Calculated properties

monoclinic Mg₂Sb₃Sr₂ (C2/m, No. 12)
functional: r²SCAN+rVV10 and r²SCAN
conduction-band Fröhlich electron–phonon coupling constant: 0.711
E_b (electron polaron): 15 meV
polaron effective mass m*_p (electron): 0.51 m_0
polaron-renormalised hole mass: 0.51 m_0

CaC2O4 (Pmna)
functional: r2SCAN
conduction-band Fröhlich electron–phonon coupling constant: 9.29